Calculated properties

1. SnSi2Ge3 (Imm2), (010) surface, 18.2 Å film, hydrogen-capped: AM05 (remark: doubtful: it includes the strain energy of another functional's geometry) surface energy relative to the bulk and H2 molecules 0.177 J/m²